Calculated properties

FE BaTiO3 (tetragonal, P4mm, (001) orientation) between the Ni-terminated faces of two NiAl(001) electrodes shorted together (17 cation planes thick, ending in TiO2, CsCl-type NiAl strained to fit the film, abrupt single-domain model, at the interface that the polarization points toward) was studied in r2SCAN+rVV10 (remark: not checked against measurements), where its interfacial Ti–Al contact density (Ti in the film, Al in the electrode) equals 6.4 per nm², its shortest Ti(film)–Al(electrode) distance equals 3.22 Å and its average Ti(film)–Al(electrode) contact distance equals 3.22 Å. FE BaTiO3 (tetragonal, P4mm, (001) orientation) between the Co-terminated faces of two CoAl(001) electrodes shorted together (17 cation planes thick, ending in TiO2, CsCl-type CoAl strained to fit the film, abrupt single-domain model, at the interface that the polarization points toward) was studied in r2SCAN+rVV10 (remark: not checked against measurements), where its interfacial Ti–Al contact density (Ti in the film, Al in the electrode) equals 6.4 per nm², its shortest Ti(film)–Al(electrode) distance equals 3.10 Å and its average Ti(film)–Al(electrode) contact distance equals 3.10 Å.